First-principles data

corundum-type In2O3 (R-3c), (0001) surface, 4.9 Å film / PBE0@PBE / IP 7.20 eV [experimental value: In2O3 (Ia-3): ionisation energy = 8.15 eV]
Mg2SSe (P3m1), (11-20) surface, 6.2 Å film / PBE+D3(BJ) / IP 6.06 eV
Ge<sub>2</sub>SeSnTe<sub>2</sub> (P3m1, trigonal), (11-20) facet, d<sub>slab</sub> = 6.3 Å / DFT (PBE) / IP 4.57 eV
Bi<sub>4</sub>S<sub>3</sub>Te<sub>3</sub> (C2/m, monoclinic), 2D sheet, 2-layer-thick film / PBE+D3 / IP 5.09 eV
BaPSe3 (P21/c), (010) surface, 8.1 Å film / hybrid DFT (HSE06) (remark: doubtful: the step to a band edge, which was taken from another method's bands, may not hold here) / IP 4.59 eV
HfZrO4 (P21/m), (010) surface, 7.2 Å film / HSE06@PBE / IP 7.17 eV
CdHgS<sub>3</sub>Zn (Imm2, orthorhombic), (010) facet, d<sub>slab</sub> = 5.9 Å / PBE+D3(BJ) / IP 5.60 eV
Bi4Sb2Te9, sheet / HSE06@PBE / IP 5.45 eV
BiS<sub>3</sub>Sb, 2D sheet / PBE+D3 / IP 5.92 eV
wurtzite BN, (10-10) facet, d<sub>slab</sub> = 6.6 Å / DFT (PBE) / IP 5.75 eV
wurtzite CdTe (P6<sub>3</sub>mc, hexagonal), (11-20) facet, d<sub>slab</sub> = 9.2 Å / DFT (r2SCAN) / IP 5.69 eV [experimental value: CdTe (phase not stated): ionisation energy = 5.78 eV (p-type, quoted as hole affinity)]
AsGa<sub>3</sub>PSb (Cm, monoclinic), (010) facet, d<sub>slab</sub> = 8.2 Å / r²SCAN+D3(BJ) / IP 5.16 eV